| Crystal | Symmetry | System | Functional | Remark | (-/2-) double acceptor level below the conduction band [eV] |
|---|---|---|---|---|---|
| molybdenite (molybdenum disulfide) | P6_3/mmc, no. 194 | substitutional Ti on the Mo site | DD-RSH-CAM | less sure for a partly filled d or f shell; this method missed its lab check | 0.55 |